Simulation summary

| crystal | symmetry | method | net spin moment [μ_B/atom] |
|---|---|---|---|
| Fe₅Ga₃O₁₂ | P1, triclinic | DFT-PBE | 0.00 |
| LuTa3B5 | Cmcm | DFT-PBE | 0.00 |
| LiAgAl₂S₄ | Pc, monoclinic | r2SCAN+rVV10 | 0.00 |
| ScCrO₂ | R3̄m, rhombohedral | r2SCAN+U | 0.00 |
| PaUO₄Cl₂ | P1̄, triclinic | r2SCAN+rVV10 | 0.00 |
| Fe₂BeAl | I4/mmm, tetragonal | DFT (r2SCAN) | 0.00 |
| Mg2Au4ZnPb | P63/mmc | DFT (r2SCAN) | 0.00 |
| Sr₂AlSbO₆ | P4/mmm, tetragonal | DFT (r2SCAN) | 0.00 |
| Ta₉Os₉Rh₂ | I4/m, tetragonal | DFT-PBE | 0.00 |
| UMn₂P₂ | Pnma, orthorhombic | DFT-PBE | 0.00 |
| RbRu₂P₂ | I4/mmm, tetragonal | DFT (r2SCAN) | 0.00 |
| LaAlS₃ | Pnma, orthorhombic | DFT-PBE | 0.00 |